Simulation summary

## Sr$_{2}$AgZn$_{4}$Ga$_{3}$ (space group P$\bar{4}$m2, tetragonal)
r²SCAN results
mean Bader basin volume V$_{Bader}$ of Sr: 19.3 Å3
mean Bader basin volume V$_{Bader}$ of Ag: 22.9 Å3
mean Bader basin volume V$_{Bader}$ of Zn: 19.1 Å3
mean Bader basin volume V$_{Bader}$ of Ga: 22.5 Å3

## La$_{8}$In (space group C2/m, monoclinic)
r²SCAN results
mean Bader basin volume V$_{Bader}$ of La: 34.4 Å3
mean Bader basin volume V$_{Bader}$ of In: 39.2 Å3